DFT results

Formula; Space group; Functional; Result
ThTiSb; I4/mmm, tetragonal; r2SCAN+rVV10; "ρ_calc 8.75 g/cm³; signed distance to the hull of all other phases (positive above) 17 meV per atom; cohesive energy E_c 5.39 eV atom⁻¹; DOS(E_F) 0.49 per eV per atom"
CsLaPt4; P3m1; r2SCAN+rVV10; total magnetic moment per atom 0.00 Bohr magnetons per atom